When a Cl_Te center in Sb3Sc10Te3 (P-62m, #189) (on 1 of 6 sublattice sites) is calculated with AM05, the density of states within about 0.4 eV of the Fermi level is 0.870 states/eV per atom. We ran optB88-vdW on AgBaZn2 (R3m, #160) and found that its density of states within about 0.4 eV of the Fermi level is 0.619 states/eV per atom. We ran revTPSS on Ag6SbSn (P4/mmm, #123) (remark: doubtful) and found that its density of states within about 0.4 eV of the Fermi level is 0.282 states/eV per atom. We ran PBEsol on a P_Se center (site 2 of 2) in Sb2Se3Sn6Te (P-1, #2) (on 1 of 9 sublattice sites) and found that its density of states within about 0.4 eV of the Fermi level is 0.471 states/eV per atom. When a neutral Cr-on-W antisite in CrTiWN3 (P3m1) (24-atom cell) is calculated with vdW-DF2 (remark: doubtful), the density of states within about 0.4 eV of the Fermi level is 0.557 states/eV per atom, the spin polarisation near the Fermi level is 14.47 %, the net spin moment of the cell is 1.894 μB and the largest spin moment on one atom is 1.026 μB. We ran optPBE-vdW on a Cd_Zr center (12-fold site) in Te4Zr5 (I4/m, #87) (on 1 of 15 sublattice sites) and found that its density of states within about 0.4 eV of the Fermi level is 0.605 states/eV per atom. When a Ni_Pd center (next to 4 Cu, 5 Pd and 3 Y) in Cu5Pd5Y2 (Pmmm, #47) (on 1 of 10 sublattice sites) is calculated with r²SCAN, the density of states within about 0.4 eV of the Fermi level is 0.336 states/eV per atom. We ran r²SCAN+SOC on a Si_Bi center (9-fold site) in Ba10Bi4O3 (I4/mmm, #139) (on 1 of 8 sublattice sites) and found that its density of states within about 0.4 eV of the Fermi level is 0.432 states/eV per atom. We ran HSE06 on a neutral Va_Zr center in MoSi2Zr2 (P4/mbm, #127) (supercell of 30 atoms) and found that its density of states within about 0.4 eV of the Fermi level is 0.368 states/eV per atom. We ran BLYP on Mn-site vanadium in AlMn (Pm-3m, #221) (on 1 of 16 sublattice sites) and found that its density of states within about 0.4 eV of the Fermi level is 1.028 states/eV per atom, its spin polarisation near the Fermi level is -45.50 %, its net spin moment of the cell is 36 μB and its largest spin moment on one atom is 2.373 μB. We ran r²SCAN on a neutral Va_Sb center (site 1 of 3) in La2MgNi3Sb4 (P-4m2, #115) (supercell of 30 atoms) and found that its density of states within about 0.4 eV of the Fermi level is 0.395 states/eV per atom. We ran TM on a Si_As center in As3Ca5 (P6_3/mcm, #193) (16.7% Si-doped) and found that its density of states within about 0.4 eV of the Fermi level is 0.251 states/eV per atom. We ran LDA on a neutral S_Se center (site 3 of 7) in Pt3S3Se7Sn2 (P3m1, #156) (supercell of 45 atoms) and found that its density of states within about 0.4 eV of the Fermi level is 0.149 states/eV per atom. We ran PBEsol on CoRhV6 (Pm-3, #200) and found that its density of states within about 0.4 eV of the Fermi level is 0.995 states/eV per atom. We ran HSE06 on an As_Sn center in O2ScSn (R-3m, #166) (on 1 of 7 sublattice sites) and found that its density of states within about 0.4 eV of the Fermi level is 0.118 states/eV per atom. We ran PBEsol on an In_Au center (next to 6 Sb) in Au4GeSb3 (Pm-3m, #221) (on 1 of 16 sublattice sites) and found that its density of states within about 0.4 eV of the Fermi level is 0.422 states/eV per atom.